First-principles data

Task: estimate the r2SCAN result for Zn13Ni [C2/m, #12].
Answer: compression modulus 102 GPa

Task: estimate the r2SCAN result for BiTeO4 [C2, #5].
Answer: average volume of bismuth atoms by Bader partitioning 17.5 Å3, average volume of tellurium atoms by Bader partitioning 12.9 Å3 and average volume of oxygen atoms by Bader partitioning 13.4 Å3

Q: What does r2SCAN give for Ti5Si [Cmmm, #65]?
A: The compression modulus is 121 GPa.

Q: What does r2SCAN give for Y6Se3S2 [C2/m, #12]?
A: The Re εr at 633 nm wavelength is -7.6 and the ε2 at 633 nm is 9.1.

Task: estimate the r2SCAN result for IrRuSr2Si2 [P-4m2, #115].
Answer: imaginary part of the interband dielectric function at 0.5 eV 9.1, imaginary part of the interband dielectric function at 0.75 eV 11, imaginary part of the interband dielectric function at 1 eV 21, imaginary part of the interband dielectric function at 1.25 eV 19, imaginary part of the interband dielectric function at 1.5 eV 16 and imaginary part of the interband dielectric function at 2 eV 8.8

Q: What does r2SCAN give for In2MgLa4 [R-3m, #166]?
A: The D(EF) is 0.62 per eV per atom.

Task: estimate the r2SCAN result for Hg2K [Imma, #74].
Answer: N(EF) including spin-orbit coupling 0.57 per eV per atom

Q: What does r2SCAN+rVV10 give for C18H12ClCu2N4O2 [Ama2, #40]?
A: The volume is 10.0 Å^3/atom.

Task: estimate the r2SCAN result for AlNi6Cr [P4/mmm, #123].
Answer: Re εr at 633 nm wavelength -13 and ε2 at 633 nm 34

Task: estimate the r2SCAN result for Zn2BaAs2 [P-3m1, #164].
Answer: average volume of barium atoms by Bader partitioning 27.0 Å3, average volume of zinc atoms by Bader partitioning 16.2 Å3 and average volume of arsenic atoms by Bader partitioning 30.6 Å3

Task: estimate the r2SCAN shifted to the HSE06 gap result for SnTlHF6 [P1, #1].
Answer: RI (long-wavelength limit) 1.55, clamped-ion dielectric permittivity ε(∞) 2.41, refractive index n (λ = 589 nm) 1.57, long-wavelength birefringence 0.034, birefringence at a wavelength of 589 nm 0.035 and Abbe no. 42

Task: estimate the r2SCAN+rVV10 result for Ra2AsCl [R-3m, #166].
Answer: hole effective mass in the ab plane 3.5 m0 and m*h,∥c 14 m0